Compound  Space group  Case  Method  Remark  Specific surface energy [J/m2]
NiCu2Be3  No. 164  (11-20) surface, spin polarization neglected  r2SCAN  -  2.07
CNS2F5  No. 2  (001) surface  r2SCAN+rVV10  -  0.09
CaSb2O4  No. 135  (201) surface  r2SCAN  -  0.44
CoAl3O6  No. 3  (100) surface, spin polarization neglected  r2SCAN  -  2.57
Ta9Pt2C8  R-3m  (0001) surface  r2SCAN  -  1.25
InSn2Te2I  No. 63  (021) surface  r2SCAN+rVV10  -  0.31
TlCaPb2SnV3O12  No. 2  (001) surface  r2SCAN  -  0.26
Sm2O2(CO3) (samarium oxycarbonate)  No. 15  (001) surface  r2SCAN  -  1.06
BiNbO4  P2/c  (010) surface  r2SCAN  -  0.55
HfWN2  P63/mmc  (10-14) surface  r2SCAN  -  1.16
Pt2SbP7F24  R3m  (01-15) surface  r2SCAN+rVV10  -  0.14
Gd2VO2Se2  R-3m  (10-14) surface  r2SCAN  -  0.96
FeNi24Ga7  No. 221  (110) surface  r2SCAN  -  2.25
La2CuGa3  No. 191  (20-21) surface  r2SCAN  -  0.98
LiMg5Ti12O30  Amm2  (101) surface  r2SCAN  -  1.02
Cs4Sc3O6  No. 162  (0001) surface  r2SCAN  -  0.16
Ca8W7TeO32  No. 81  (111) surface  r2SCAN  -  0.71
ZrNi4As2  P42/mnm  (210) surface, no spin  LDA  -  1.97
Na2In2SiSe6  No. 9  (11-1) surface  r2SCAN+rVV10  may be polar  0.46
CsBaRu4As4  P4/mmm  (001) surface  r2SCAN  -  0.33
Ta2Os  I4/mmm  (102) surface  r2SCAN  -  2.86
LaNi2Zn3  No. 62  (100) surface, spin polarization neglected  r2SCAN  -  1.14
La2AlRuO6  P21/c  (001) surface  r2SCAN  -  1.39
PdHf7O16  No. 15  (011) surface  r2SCAN  -  1.50
TaWCoSn  I4/mmm  (001) surface  r2SCAN  -  0.56
Ti5Os8Ge3  No. 221  (100) surface  r2SCAN  may be polar  3.06
Sc5Ti3N8  No. 166  (01-12) surface  r2SCAN  -  1.42
Cu6Mg3Zn4Al4Se16  P1  (11-2) surface  r2SCAN  -  0.47
NbS2 (niobium disulfide)  No. 87  (130) surface  PBEsol  -  0.38
ordered Zr1.5Ti0.5Te  No. 99  (001) surface  optB86b-vdW  -  0.30
TlInCl2  No. 99  (221) surface  r2SCAN+rVV10  -  0.30
NiIn3  Cm  (110) surface, no spin  RPBE  -  0.55